With r²SCAN+rVV10, we obtain for InSnBSe₅ (P1) a calculated density of 5.55 g/cm^3, a signed distance to the hull of all other phases (positive above) of 38 meV/atom and a cohesive energy of 3.64 eV per atom. Calculations on K₃Ta₂TcO₈F (Cmmm) with r2SCAN meta-GGA yield a calculated density of 6.27 g/cm^3, a signed distance to the hull of all other phases (positive above) of 26 meV/atom and a cohesive energy of 5.87 eV per atom. With r²SCAN+rVV10, we obtain for AuSnBO₄ (P2₁/c) a calculated density of 8.21 g/cm^3, a signed distance to the hull of all other phases (positive above) of 99 meV/atom and a cohesive energy of 5.25 eV per atom. Calculations on Co₂Al₂Si₃ (C2/m) with r2SCAN meta-GGA yield a calculated density of 4.39 g/cm^3, a cohesive energy of 4.71 eV per atom and an electronic DOS g(E_F) of 0.378 per eV per atom. Calculations on Ga8Si (I4/mmm) with r2SCAN meta-GGA yield a calculated density of 5.89 g/cm^3, a signed distance to the hull of all other phases (positive above) of 175 meV/atom, a cohesive energy of 2.87 eV per atom and an electronic DOS g(E_F) of 0.41 per eV per atom. With r2SCAN meta-GGA, we obtain for Y₂Sc₃Ni₃ (P2₁/c) a calculated density of 4.99 g/cm^3, a signed distance to the hull of all other phases (positive above) of 18 meV/atom, a cohesive energy of 4.62 eV per atom and an electronic DOS g(E_F) of 1.03 per eV per atom. Calculations on KAgFe₂S₄ (Pc) with r2SCAN meta-GGA yield a calculated density of 3.46 g/cm^3, a signed distance to the hull of all other phases (positive above) of 61 meV/atom and a cohesive energy of 3.79 eV per atom. With r2SCAN meta-GGA, we obtain for MnCoIr2 (P4/mmm) a calculated density of 15.77 g/cm^3, a signed distance to the hull of all other phases (positive above) of 26 meV/atom, a cohesive energy of 5.77 eV per atom and an electronic DOS g(E_F) of 0.69 per eV per atom.